First-principles data

Ga3BNP3 in #38, neutral vacancy on the P sublattice (next to 2 B), 32-atom simulation cell, with respect to the elemental phases / r²SCAN / defect formation energy 3.90 eV
Hg3Zn3Se2Te4 in Cm, neutral Se vacancy (site 1 of 2), 36-atom cell, from the pure elements / r2SCAN+rVV10 / defect formation energy 1.83 eV
Au4Ag3Al in #123, neutral vacancy on the Au sublattice (12-fold site), 32-atom simulation cell, with respect to the elemental phases / r²SCAN / defect formation energy 0.84 eV
Au4Al in #87, neutral antisite Al on the Au sublattice, Au-rich limit, 25-atom supercell / GGA-PBEsol / defect formation energy 0.61 eV
Lu5Tl3 in #193, neutral O interstitial, Tl-rich limit, 32-atom supercell / AM05 (remark: doubtful: it includes the strain energy of another functional's geometry) / defect formation energy -5.60 eV
Ba3MgTaNbO9 in P3m1, neutral Ba vacancy (site 3 of 3), 30-atom cell, from the pure elements / GGA-PBEsol (remark: doubtful) / defect formation energy 9.13 eV
RuPt2CuAl8 in P422, neutral Pt vacancy (next to 8 Al and 2 Cu), 24-atom cell, from the pure elements / GGA-PBEsol / defect formation energy 2.71 eV
Al7P4Sb3 in #146, neutral vacancy on the Al sublattice (site 1 of 3), 42-atom simulation cell, with respect to the elemental phases / MACE-MPA-0+D3(BJ) (machine-learned potential) / defect formation energy 2.96 eV
RbK2I3 in #164, neutral vacancy on the I sublattice (next to 3 K and 3 Rb), 24-atom simulation cell, with respect to the elemental phases / HSE06 (remark: doubtful: it includes the strain energy of another functional's geometry) / defect formation energy 3.80 eV
Nb2Pt9Au in #123, neutral antisite Au on the Nb sublattice, 24-atom simulation cell, with respect to the elemental phases / GGA-PBEsol / defect formation energy 3.23 eV
Mn2Fe2Co in I4/mmm, neutral B interstitial, 25-atom cell, from the pure elements / SevenNet-l3i5 (machine-learned potential) (remark: doubtful: it relaxed to a cell whose proportions differ from the given one's by over 8%) / defect formation energy 1.04 eV
MgTi2Pt2CuZn2 in #115, neutral antisite Zn on the Ti sublattice, 32-atom simulation cell, with respect to the elemental phases / PET-OMat-S (machine-learned potential) / defect formation energy 0.76 eV